CuAl3As2S2 [P-4m2], on the lattice of CuAl3As2Se2
functional: PET-OMat-S (machine-learned potential)
bulk modulus B0: 48 GPa

Hg1 Ni2 Sc3 [P4/mmm]
functional: PET-OMat-S (machine-learned potential)
bulk modulus B0: 93 GPa

Mn1 Pd5 [Amm2]
functional: MACE-MPA-0 (machine-learned potential)
bulk modulus B0: 144 GPa

Ag1 Nb3 [Pm-3n]
functional: PET-OMat-S (machine-learned potential)
bulk modulus B0: 152 GPa

Hf3 Si2 Te2 Zr1 [P3m1]
functional: MACE-MPA-0 (machine-learned potential)
bulk modulus B0: 95 GPa

Mg4La4BiP3O2 [Amm2]
functional: DFT-r2SCAN
bulk modulus B0: 82 GPa

Ba3Al2Ge2 [Immm]
functional: DFT-HSE06
bulk modulus B0: 36 GPa

Rh1 Ti1 [Pmma]
functional: PET-OMAD-S (machine-learned potential)
bulk modulus B0: 187 GPa